Compound & Symmetry & Case & Functional & Remark & Result \\
\hline
beta-Si3N4 & P63/m & interstitial Pt, charge -2, atom: Pt with 5 Si at 2.47 to 3.10 Å and 9 N at 2.65 to 2.97 Å, part of the defect & r2SCAN ΔSCF & such values missed their lab check, which had only other elements & Pt 4f binding energy minus that of platinum substituting for silicon in charge state 0 -5.16 eV; initial-state term of ΔE_B(Pt 4f) (reference: Pt on the Si site, defect charge 0) -5.55 eV; Pt 4f XPS shift due to final-state effects (referenced to platinum substituting for silicon in the 0 charge state) 0.39 eV \\
am-InGaZnO4 & - & O atom (bonded to 2 In and 1 Ga; 3.24 Å from the defect) at interstitial H (charge -1; as a hydroxyl; nearest metals Zn at 2.2 Å, Ga at 2.4 Å, Ga at 2.6 Å, In at 2.7 Å and Ga at 3.1 Å) & LAK on r2SCAN geometries & such values missed their lab check; a learned potential made the glass; the structure isn't a minimum in HSE06; metals trap two of the electrons, and in HSE06 such forms are almost never as stable as charge +1; includes a lasting rearrangement of the glass & C_Q(¹⁷O) 4.70 MHz \\
gaseous Si(CH2tBu)Cl3⁻ & - & doublet, anion of: trichloro(neopentyl)silane & ωB97X-D3(BJ) & - & net atomic charge of silicon in the Hirshfeld scheme 0.17 e; Hirshfeld charge on the neopentyl ligand -0.26 e; Hirshfeld q_min(Cl) -0.34 e; most positive Cl net atomic charge by Hirshfeld partitioning -0.24 e; Hirshfeld spin on Si 0.55; Hirshfeld spin population on the neopentyl ligand 0.07 \\
HfZrO4 & P21 & C on Hf's site, an ordered alloy & DD-RSH-CAM & the carriers may be the host's own; a charge may not be stable & highest stable charge q 4 e \\
the gas-phase dissociation PH2(OtBu) → PH2 + OtBu & - & - & r2SCAN-D4//ωB97X-D3(BJ) & not checked against measurements & bond dissociation energy D_0 3.06 eV \\
Rh2Si & Pnma & N_{i} & DFT-r2SCAN & - & relaxation volume V_rel calculated with a supercell of 192 lattice sites 7.8 Å^3; shortest defect–Si distance 1.85 Å; Q_Bader(N), defect atom -1.74 e \\
unmodified tungsten (110) & - & ordered monolayer of the alcohol C18H38O (R-OH → RO* + ½ H2, R = octadecyl) & BEEF-vdW on rev-vdW-DF2 geometries & this kind of calculation missed its lab check & packing density with the lowest energy per molecule among 3.54, 4.04 and 4.72 4.72 molecules/nm² \\
an O vacancy in amorphous Ga2O3 & - & 180-atom sample no. 1 & DD-PBE0 & a learned potential made the glass; not checked against measurements & energy of the conduction band minimum relative to the (+2/0) transition level, between each charge state's most favourable site 0.79 eV \\
the fourth transition state in the aqueous cleavage of the Si-N bond of Si(OSiH3)(NH2)2-NHSiH3 (a cluster model of silicon oxynitride) by HF with H3O⁺ & - & 3 further explicit waters, etchant at 1 mol/L, its parts already together, associative path; at this point: H transfer & ωB97M-V/SMD//B3LYP-D4 & - & Wiberg bond order between the central Si and the leaving N 0.64; IAO charge on the central Si atom 1.80 e; IAO charge q(N) of the leaving atom -1.16 e \\
the third intermediate in the aqueous cleavage of the Si-O bond of Si(OSiH3)2F-OSiH3 (a cluster model of SiO2) by water & - & 3 further explicit waters, in pure water, associative path; at this point: adduct & ωB97M-V/SMD//B3LYP-D4 & - & Wiberg bond order between the central Si and the leaving O 0.35; IAO charge on the central Si atom 1.93 e; IAO charge q(O) of the leaving atom -0.85 e \\
monoclinic HfO2 & - & Al_{Hf}, q = -1 & DFT-r2SCAN & - & Bader charge of one O atom 3.5 Å from the defect center -1.30 e; Bader charge of one Hf atom 3.5 Å from the defect center 2.64 e; Bader charge of one Hf atom 3.6 Å from the defect center 2.66 e; Bader charge of one O atom 3.7 Å from the defect center -1.36 e; Bader charge of one Hf atom 3.7 Å from the defect center 2.64 e \\
Sn–N bond breaking by OH⁻(aq) in the Sn(OH)3-NHSn(OH)3 cluster model of an oxidized Sn nitride surface & - & hydrolysis reaction, 3 additional explicit waters, etchant concentration 1 mol/L & ωB97M-V/SMD//B3LYP-D4 & this method missed its lab check; the metal has fewer neighbors than in many solids, so may react far more easily than its film; the metal may hold too few waters; ωB97M-V's barriers on metals are below measured ones; forms with a further bridge, which can be much lower, were left out & gas-phase electronic energy component of the Gibbs free energy of activation at 25 °C 79.6 kJ mol⁻¹; ΔΔG‡_solv (continuum model, 25 °C) -17.7 kJ mol⁻¹; contribution of the zero-point energy change to the free energy of activation at 25 °C -6.9 kJ mol⁻¹; thermal enthalpy contribution to the Gibbs free energy of activation at 25 °C 0.2 kJ mol⁻¹; entropy correction (-TΔS) to the Gibbs activation energy at 25 °C -1.3 kJ mol⁻¹ \\
aqueous cleavage of the Si-O bond of Si(CH3)3-OSi(OH)3 (a cluster model of a silylated oxide or low-k film) by water (helped by H2PO4⁻) & - & 3 additional explicit water molecules, 1 M etchant, direct pathway without adduct formation & PBE0-D3(BJ)/SMD//B3LYP-D4 & this method missed its lab check & Gibbs free energy of activation ΔG‡ at 25 °C for the greatest climb from the reactants or any previously reached minimum 111.9 kJ mol⁻¹; lg(k/s⁻¹) per bond from Eyring theory at 25 °C and c(etchant) = 1 mol/L -6.8 \\
aqueous half-reaction [VO(OH)3] + H2O + H⁺ + e⁻ ⇌ [VO(OH)2(H2O)2] & - & - & r2SCAN-D4/SMD//B3LYP-D4 with no outer waters & the same calculation in ωB97M-V/SMD missed its lab check; the method's mean absolute error on like measurements is 0.26 V & E°_red (vs. SHE) -0.16 V \\
methylated a-SiO2 (SiOCH model) with 2.8 Si-CH3 and 1.4 OH per nm² & - & bis(cyclopentadienyl)dihydridomolybdenum adsorbed, 1.45 nm² of surface per supercell & rev-vdW-DF2//r2SCAN+rVV10 & not checked against measurements; one patch of a glass that a learned potential made; the slab may have a lower form & molecular adsorption energy (negative if bound) -0.80 eV \\
Pca2₁ HfO2 with Y on 3.12% and Nb on 3.12% of the cation sites & - & zero external stress, single Hf30YNbO64 SQS cell, concerted ferroelectric switching via tetragonal geometry & HSE06 on r2SCAN+rVV10 geometries & - & calculated electronic band gap (at the transition state) 4.92 eV \\
amorphous In-Ga oxide (In:Ga = 1:2) & - & O atom (bonded to 2 In and 1 Ga; 3.94 Å from the defect) at interstitial H (charge +1; as a hydroxyl; nearest metals Ga at 2.4 Å, In at 2.5 Å, Ga at 2.6 Å, In at 2.7 Å and Ga at 2.8 Å) & LAK on r2SCAN geometries & such values missed their lab check; a learned potential made the glass & C_Q(¹⁷O) 5.03 MHz \\
the (20-23)[1-210] symmetric tilt grain boundary in hcp Ru & - & - & DFT-r2SCAN & - & site-to-nucleus distance of the largest interstitial site 2.22 Å \\
C2H2(a) → 2 CH(a) step on a tetragonal WSi2(112) slab with Si termination & - & - & r2SCAN+rVV10//rev-vdW-DF2 & not checked against measurements; the surface itself rearranges & reaction energy for separately adsorbed reactants and products -0.74 eV \\
amorphous Al2O3 on amorphous InGa3Zn2O8 & - & mean line of the regular Ga atoms inside the amorphous InGa3Zn2O8 in a stack & PBEsol ΔSCF on HSE06 geometries & one small model of the interface & offset of the Ga 2p binding energy, referenced to the amorphous InGa3Zn2O8 VBM, from the vacuum-referenced value for GaCl3 vapor -10.00 eV \\
the gas-phase dissociation Ta(NEt)Cl3⁻ → TaCl3⁻ + NEt & - & - & ωB97M-V//ωB97X-D3(BJ) & not checked against measurements; a ground state's spin is unsure & dissociation energy at 0 K 5.91 eV \\
aqueous cleavage of the In-O bond of In(OH)2(H2O)-OGa(OH)2(H2O) (a cluster model of an oxide of In, Ga, Zn or Sn, such as IGZO or ITO) by HF with H3O⁺ & - & reactants plus 3 explicit H2O, preformed etchant complex conc. 1 M, incoming group attaches to the metal first & r2SCAN-D4/SMD//B3LYP-D4 & this method missed its lab check; the change with temperature is unreliable; the metal has fewer neighbors than in many solids, so may react far more easily than its film; the metal may hold too few waters; ωB97M-V's barriers on metals are below measured ones; forms with a further bridge, which can be much lower, were left out & lg(k/s⁻¹) per bond from Eyring theory at 80 °C and c(preassociated etchant) = 1 mol/L 5.3 \\
H/4H-SiC(0001) at a coverage of one H on every surface Si site & - & etch step (*C)3SiH + I(g) → (*C)3Si• + HI(g) (I• taking H), simulation box with 0.98 nm² in-plane area & r2SCAN+rVV10 & this method missed its lab check on barriers; no saddle was found; on the hexagonally stacked one of this polytype's two terraces; semilocal DFT tends to lower or remove radicals' barriers & activation energy E_a with respect to the adsorbed reactant state 0.91 eV \\
reaction GaF2Cl(g) + e⁻ → GaFCl(g) + F⁻(g) & - & - & PBE0-D3(BJ)//ωB97X-D3(BJ) & not checked against measurements & E_th (thermochemical, 0 K) 1.76 eV \\